{"compound": "In2ScAlO6", "space_group": "R3", "method": "DFT-PBEsol", "volume [Å³ per atom]": 11.3}
{"compound": "La2Pd4As3P", "space_group": "Amm2", "method": "DFT-PBE", "density of states within about 0.4 eV of the Fermi level [states/eV per atom]": 0.328}
{"compound": "2H-MoTe2", "space_group": "P63/mmc", "system": "sheet, 1 layer", "method": "vdW-DF-cx", "hole mass (harmonic mean over directions) [m_e]": 0.719}
{"compound": "Si2GeSn", "space_group": "R3m", "system": "As substituting for Sn, 1 in 7", "method": "DFT (LDA)", "remark": "doubtful: it includes the strain energy of another functional's geometry", "substitution energy [eV]": 0.02}
{"compound": "CuBi2", "space_group": "I4/mcm", "method": "DFT-PBEsol", "remark": "without LO-TO splitting", "highest zone-center phonon frequency [cm⁻¹]": 93}
{"compound": "Cd3S2Se", "space_group": "P3m1", "method": "DFT-PBEsol", "theoretical widest gap near the Fermi level [eV]": 0.546, "theoretical gap between filled and empty levels [eV]": 0.546}
{"compound": "RbNaS3", "space_group": "Cmc21", "method": "DFT-PBEsol", "density [g/cm³]": 2.522, "mean distance to the nearest neighbour [Å]": 2.484, "lattice constant a [Å]": 7.188, "lattice constant b [Å]": 8.937, "lattice constant c [Å]": 8.389, "mean distance from Na to its 9 nearest neighbours [Å]": 3.276}
{"compound": "B1 NbC(1 1 0)", "system": "11.0 Å film", "method": "DFT-PBE", "work function [eV]": 3.85, "lab value": "NbC (Fm-3m): work function 4.02 eV (298 K)"}
{"compound": "4H-SnSe2", "system": "sheet, 3 layers", "method": "DFT (LDA)", "remark": "doubtful", "electron affinity [eV]": 5.77, "lab value": "SnSe2 (P-3m1): electron affinity 5.18 eV (n-type)"}
{"compound": "chalcopyrite AgInSe2", "space_group": "I-42d", "method": "r2SCAN+D4", "theoretical band gap [eV]": 0.41, "lab value": "band gap 1.23 eV (approximate value)"}
{"compound": "Si2CGe(11-20)", "space_group": "P3m1", "system": "8.7 Å film", "method": "PET-OMAD-S (machine-learned potential)", "surface energy [J/m²]": 0.50}
{"compound": "SrSe2", "space_group": "I4/mcm", "system": "neutral Sr vacancy defect, 24-atom cell, Se-rich", "method": "SevenNet-l3i5 (machine-learned potential)", "formation energy [eV]": 0.41}
{"compound": "cristobalite-type GeO2", "space_group": "P41212", "system": "Ga replacing Ge, 25% Ga", "method": "DFT-PBEsol", "remark": "doubtful", "change in volume per atom [%]": 2.119}
{"compound": "HfVGe", "system": "(001) film, about 7 Å thick (on the ordered crystal's own axes), with Ga for the outermost Ge", "method": "DFT-PBEsol", "work function [eV]": 3.69}
{"compound": "Si2Se3S", "system": "sheet", "method": "DFT-PBEsol", "electron affinity [eV]": 3.28}
{"compound": "PtTl2", "space_group": "I4/mcm", "system": "neutral Tl-on-Pt antisite, 24-atom cell", "method": "DFT (r2SCAN)", "density of states within about 0.4 eV of the Fermi level [states/eV per atom]": 0.439}
{"compound": "α-SnSe", "space_group": "Pnma", "system": "sheet, 2 layers", "method": "HSE06@PBE", "theoretical smallest direct gap [eV]": 1.489, "lab value": "bulk SnSe (Pnma): smallest direct gap 1.3 eV"}
{"compound": "Co2PtAl(1 1 0)", "space_group": "Pmmm", "system": "8.5 Å film", "method": "DFT-PBEsol", "density of states within about 0.2 eV of the Fermi level [states/eV per atom]": 1.305, "spin polarisation near the Fermi level [%]": -65.31, "largest spin moment on one atom [μB]": 1.464}
{"compound": "InGaPSb", "space_group": "R3m", "method": "DFT-PBE", "volume [Å³ per atom]": 28.4}
{"compound": "MnZn(1 1 0)", "space_group": "Pm-3m", "system": "4.2 Å film", "method": "DFT-PBE", "remark": "not the ground state", "density of states within about 0.2 eV of the Fermi level [states/eV per atom]": 1.433, "largest spin moment on one atom [μB]": 3.329}
{"compound": "Ru(1 1 1)", "space_group": "Fm-3m", "system": "8.7 Å film", "method": "DFT-PBEsol", "work function [eV]": 5.06, "lab value": "Ru (P63/mmc): work function 4.52 eV (mean of literature values, surface cleanliness less certain)"}
{"compound": "LaNi2Ge2", "space_group": "I4/mmm", "method": "DFT (r2SCAN)", "volume [Å³ per atom]": 17.3}
{"compound": "ZnWO4(0 0 1)", "space_group": "P2/c", "system": "5.0 Å film", "method": "hybrid DFT (HSE06)", "electron affinity [eV]": 3.57}
{"compound": "TiTa3NbC5", "space_group": "Imm2", "method": "PET-OMat-S (machine-learned potential)", "lowest optical phonon at the zone centre (negative if imaginary) [cm⁻¹]": 87.95}
{"compound": "In3Ga3Te5Se", "space_group": "Pm", "method": "TPSS", "remark": "doubtful: it includes the strain energy of another functional's geometry", "formation energy [eV per atom]": -0.26}
{"compound": "Ta4NbC5", "space_group": "R-3m", "method": "PET-OMAD-S (machine-learned potential)", "shear modulus (Hill average) [GPa]": 151.7, "Young's modulus (Hill average) [GPa]": 389.3, "elastic constant C11 [GPa]": 493.6, "elastic constant C12 [GPa]": 179.5, "elastic constant C13 [GPa]": 228.2, "elastic constant C33 [GPa]": 438.1}
{"compound": "hexagonal NbB2", "system": "Mo replacing Nb, 1 in 8", "method": "MACE-MPA-0 (machine-learned potential)", "substitution energy [eV]": 1.44}
{"compound": "Cu2Sb-type MnAlGe(1 0 0)", "space_group": "P4/nmm", "system": "7.7 Å film", "method": "DFT (LDA)", "net magnetic moment [μB per atom]": 0.84}
{"compound": "bcc In", "method": "DFT (r2SCAN)", "remark": "doubtful", "density of states within about 0.4 eV of the Fermi level [states/eV per atom]": 0.523}
{"compound": "YAuSn", "space_group": "P63mc", "system": "(10-10) surface, 12.2 Å film", "method": "DFT-PBE", "theoretical band gap [eV]": 0.00}
{"compound": "InGaMgO4(11-20)", "space_group": "R3m", "system": "8.4 Å film", "method": "DFT (r2SCAN)", "electron affinity [eV]": 3.89}
{"compound": "InSbSeTe2", "space_group": "R3m", "method": "PET-MAD-S 1.6+D3(BJ) (machine-learned potential)", "bulk modulus [GPa]": 31}